Simulation summary

Formula, Case, Method, Remark, kB T² d ln k_des/dT for the gaseous product at 250 °C [eV], log10 of the rate coefficient for desorption of the gaseous product in s⁻¹ at 250 °C
a-SiO2 (4.1 OH/nm²), "reaction [C2H3O2]* + Hf(MeCp)2Me2 → Me* + [C2H3O2]Hf(MeCp)2Me (Hf(MeCp)2Me2 = dimethylbis(methylcyclopentadienyl)hafnium) at a full inhibitor layer of acetic acid (bound by AcOH + OH* → C2H3O2* + H2O; 3.4 per nm²), 1.45 nm² cell, gas at 10 Pa", transition-state theory on ωB97M-V//r²SCAN+rVV10, not checked against measurements; one patch of a glass that a learned potential made; the separated products may be too high; the slab has a lower form; with estimated vibrations, 1.14, 7.9